Computed values

Crystal  Space group  System  Method  Remark  Result
O-site F dopant in low-density a-InGaZnO₄ (4.75 g/cc)  -  at an O site originally bonded to In at 2.11 Å, In at 2.14 Å, In at 2.26 Å  DD-PBE0  a learned potential made the glass; not checked against measurements; one site in one model  Fermi level, counted upwards from the conduction band minimum, at which the ion takes two electrons and parts into a neutral O vacancy and a distant ion (charge +1) -0.36 eV
gaseous Ti(CF3)Cl3  -  name: trichloro(trifluoromethyl)titanium  binary-encounter-Bethe (BEB) theory on Hartree-Fock orbitals with an ωB97M-V threshold  not checked against measurements  electron-impact TICS at 12 eV 0.0388 Å²; electron-impact TICS at 15 eV 0.667 Å²
wurtzite AlN  -  substitutional Sc on the Al site complexed with substitutional C on the N site (Sc_Al–C_N), charge 0, spin 1/2, about C3v symmetry, nucleus: N with 4 Al at 1.90 to 1.93 Å, 5.13 Å from the atom with the most spin  DD-PBE0 on HSE06 geometries  -  a_iso(¹⁴N) 0.35 MHz; ¹⁴N dipolar HFCC A_dip (A∥ = A_iso + 2A_dip) 0.22 MHz; quadrupolar coupling constant CQ for nitrogen-14 0.30 MHz; atomic spin population (Voronoi partitioning) 0.003 electrons
MoP  P6̄m2  free-standing 0.65 nm thick (11-20) film, 4 atomic layers, with 5.6 O atoms/nm² adsorbed in an ordered layer on the top face  PBEsol on rescaled r2SCAN geometries  this method missed its lab check on elements' work functions  average work function of the top and bottom surfaces 5.32 eV
SiH₃CH₃(ads) → SiH₂CH₃(ads) + H(ads) on Si-terminated CoSi₂(111), iPr-dad-precovered at 0.7 nm⁻²  -  1.49 nm² cell, iPr-dad: 1,4-diisopropyl-1,4-diazabutadiene  r2SCAN+rVV10//rev-vdW-DF2  the same calculation in rev-vdW-DF2 missed its lab check on clean surfaces' barriers; DFT didn't follow the whole path; an earlier saddle may be higher; the clean surface's cell may differ in width; the top lies below the separated reactants or products  difference in gas-referenced transition-state energy between the covered and clean surfaces (covered − clean) -0.53 eV
monoclinic O₂Zr  P2₁/c  substitutional N on the O site (N_O), on the O site with 3 Zr neighbours at a mean 2.09 Å, net spin 0 μB at charge +5 and 1 μB at charge +4  r²SCAN  it has rearranged away from the named sites; a lower electronic state was found; such values missed their lab check  emission FWHM at 0 K for electron capture in charge state +5 0.59 eV
an isolated pair of neutral Lu and Re atoms  -  lowest electronic state found, head-on collision, by centre-of-mass energy  scalar-relativistic CCSD(T)  not checked against measurements; lacks spin-orbit coupling, which matters here; less sure, as one determinant describes the pair poorly  apsis of the collision at 1 eV 1.925 angstrom; apsis of the collision at 3 eV 1.818 angstrom
bilayer of GaSe-type Ga2SeTe (Te-Ga-Ga-Se from the bottom) on SnSe2 midway between AbC AbbA and AbC BccB stacking  -  sites lettered from the bottom, anions in capitals, strained to a common lattice  optB86b-vdW  not checked against measurements; rough, as the gap is nearly or fully closed; sensitive to the choice of valence shells  energy relative to AbC AbbA stacking 24.63 meV per unit cell; interlayer distance between facing atomic planes 3.321 angstrom